Simulation summary

## Cu [Fm-3m], brittle cleavage along a (100) sheet of In solutes occupying Cu lattice sites, In areal density 3.92 nm⁻², i.e. 1 per 4 in-plane primitive cells, uncharged cell, interlayer spacing 1.79 Å at the cut
RPBE on rescaled r²SCAN geometries results
remark: the same calculation in r2SCAN missed its lab check
relaxed ΔW_sep per In atom (bulk-to-surface E_seg, negative if embrittling): -1.01 eV
relative shift of the relaxed separation work from the pure-crystal value: -24.0 %